DFT results

| Crystal | Space group | Theory | Result | measured |
|---|---|---|---|---|
| Cs2GeF6 | Fm-3m | r²SCAN | ρ_calc 4.15 g/cm3; energy relative to competing phases -65 meV per atom; cohesive energy of the solid 4.19 eV atom⁻¹ | density = 4.1 g/cm³ (298 K) |
| cubic ErTl | Pm-3m | r²SCAN | ρ_calc 11.83 g/cm3; energy relative to competing phases 23 meV per atom; density of states at the Fermi energy 0.71 per eV per atom | - |